Calculated properties

When TiMo2S6 (Cm, monoclinic) is calculated with r²SCAN+D3(BJ), the DOS within ~0.4 eV of EF is 0.336 states/eV per atom.
We ran vdW-DF-cx on a neutral Nb-on-Te antisite (site 2 of 3) in HfNbSeTe3 (Pm) (24-atom cell) and found that its DOS within ~0.4 eV of EF is 0.507 states/eV per atom.
When Sn at the Al position (next to 4 Al and 8 Pt) in Pt4CuAl3 (C2/m, monoclinic) (1 of 12 replaced) is calculated with DFT-PBEsol, the DOS within ~0.4 eV of EF is 0.272 states/eV per atom.
We ran DFT (LDA) on Sr4Ag (Fmmm, orthorhombic) and found that its DOS within ~0.4 eV of EF is 1.090 states/eV per atom.
We ran hybrid DFT (HSE06) on L12 ZrAl3 (Pm-3m, cubic) and found that its DOS within ~0.4 eV of EF is 0.368 states/eV per atom.
We ran DFT (LDA) on Sr2Pt5Ag5 (Pmmm, orthorhombic) and found that its DOS within ~0.4 eV of EF is 0.390 states/eV per atom.
When S at the P position (next to 4 Nb, 4 P and 1 Ta) in TaNbSi2P2 (P4mm, tetragonal) (1 of 16 replaced) is calculated with r²SCAN+SOC, the DOS within ~0.4 eV of EF is 0.222 states/eV per atom.
When TaSnS4 (P21/m, monoclinic) is calculated with rVV10, the DOS within ~0.4 eV of EF is 0.281 states/eV per atom, the G_Hill is 24.66 GPa, the E_VRH is 61.37 GPa and the Hill-averaged Poisson ratio is 0.244.
When Ge substituting for In in AuIn2 (Fm-3m) (1 in 16) is calculated with DFT-PBEsol, the DOS within ~0.4 eV of EF is 0.329 states/eV per atom.
When La2CoCuO6 (R-3, rhombohedral) is calculated with DFT-PBEsol, the DOS within ~0.4 eV of EF is 0.534 states/eV per atom, the spin polarisation of the electronic states near the Fermi level is -74.52 % and the largest local magnetic moment (spin contribution) is 0.861 Bohr magnetons.
We ran DFT (r2SCAN) on a neutral Ti vacancy (6-fold site) in Ti4C3Bi (R-3m) (32-atom cell) and found that its DOS within ~0.4 eV of EF is 0.464 states/eV per atom.
When La4PTe3 (C2/m, monoclinic) is calculated with DFT-PBEsol, the DOS within ~0.4 eV of EF is 0.541 states/eV per atom.
When Ti at the Y position in YCu2Zn3 (P6/mmm, hexagonal) (1 of 6 replaced) is calculated with optB88-vdW, the DOS within ~0.4 eV of EF is 0.468 states/eV per atom.
We ran r²SCAN+SOC on the neutral In self-interstitial in Ag6InAl (R-3, rhombohedral) (periodic cell with 32 atoms) and found that its DOS within ~0.4 eV of EF is 0.267 states/eV per atom.
We ran r²SCAN+rVV10 on Cd at the Al position in TiMnFeAl (F-43m, cubic) (1 of 8 replaced) (remark: doubtful) and found that its DOS within ~0.4 eV of EF is 0.590 states/eV per atom, its spin polarisation of the electronic states near the Fermi level is -13.33 %, its net magnetic moment of the simulation cell (spin only) is 32.84 Bohr magnetons and its largest local magnetic moment (spin contribution) is 3.376 Bohr magnetons.
When Zr6C5O (C2/m, monoclinic) is calculated with r²SCAN+SOC, the DOS within ~0.4 eV of EF is 0.207 states/eV per atom.
We ran DFT (r2SCAN) on a neutral Cu-on-Mn antisite in MnCu2O5 (C2/m) (32-atom cell) and found that its DOS within ~0.4 eV of EF is 0.518 states/eV per atom.
We ran GAM on a neutral Al-site vacancy (site 2 of 4) in Sc3HfAl8 (Cm, monoclinic) (periodic cell with 36 atoms) and found that its DOS within ~0.4 eV of EF is 0.576 states/eV per atom.
When a neutral Y-site vacancy in Mg3Y3IrCuZn (P3, trigonal) (periodic cell with 27 atoms) is calculated with hybrid DFT (HSE06), the DOS within ~0.4 eV of EF is 0.625 states/eV per atom.
We ran DFT (r2SCAN) on Ti2InN MAX phase and found that its DOS within ~0.4 eV of EF is 0.507 states/eV per atom.
When neutral antisite Nb on the Ta sublattice in TaNbPd (P4/nmm, tetragonal) (periodic cell with 24 atoms) is calculated with hybrid DFT (HSE06), the DOS within ~0.4 eV of EF is 0.618 states/eV per atom.
We ran BEEF-vdW on Mn at the Ni position in Ca2Rh3Ni (R-3m, rhombohedral) (1 of 4 replaced) and found that its DOS within ~0.4 eV of EF is 0.889 states/eV per atom, its spin polarisation of the electronic states near the Fermi level is 2.60 %, its net magnetic moment of the simulation cell (spin only) is 2.675 Bohr magnetons and its largest local magnetic moment (spin contribution) is 3.149 Bohr magnetons.
When Sr2ZnGeN (P-1) is calculated with DFT-PBEsol, the DOS within ~0.4 eV of EF is 0.519 states/eV per atom.
We ran rSCAN on a neutral Al-site vacancy (next to 8 Al, 3 Nb and 1 Ti) in TiNbWAl9 (Cm, monoclinic) (periodic cell with 36 atoms) and found that its DOS within ~0.4 eV of EF is 0.322 states/eV per atom.
We ran DFT-PBEsol on Au5Ag (P-6m2, hexagonal) (remark: doubtful) and found that its DOS within ~0.4 eV of EF is 0.330 states/eV per atom.
We ran hybrid DFT (HSE06) on Hf3TaSiC (Aem2, orthorhombic) and found that its DOS within ~0.4 eV of EF is 0.316 states/eV per atom.
We ran hybrid DFT (HSE06) on Zr5Sb3S (P-31m, trigonal) and found that its DOS within ~0.4 eV of EF is 0.447 states/eV per atom.
We ran DFT-PBEsol on Hf6VC7 (C2/m, monoclinic) and found that its DOS within ~0.4 eV of EF is 0.239 states/eV per atom.
We ran r²SCAN+SOC on TaNb5 (F-43m, cubic) and found that its DOS within ~0.4 eV of EF is 0.942 states/eV per atom and its mixing energy relative to Nb and Ta in the Fd-3m structure is -16.04 meV/atom.
We ran DFT (r2SCAN) on Ir at the Ge position (site 1 of 2) in Pt2Ge (P31m, trigonal) (1 of 9 replaced) and found that its DOS within ~0.4 eV of EF is 0.485 states/eV per atom.
We ran DFT-PBEsol on Mn2Al5Ga (Pnnm) and found that its DOS within ~0.4 eV of EF is 0.389 states/eV per atom, its spin polarisation of the electronic states near the Fermi level is 32.11 %, its largest local magnetic moment (spin contribution) is 0.960 Bohr magnetons and its energy of mixing ΔE_mix (reference states: MnGa3 and MnAl3, both in space group P42/mnm) is -12.24 meV/atom.
We ran DFT (r2SCAN) on Ge at the C position (next to 6 Ti) in Ti3TaC2 (R-3m, rhombohedral) (1 of 8 replaced) and found that its DOS within ~0.4 eV of EF is 0.678 states/eV per atom.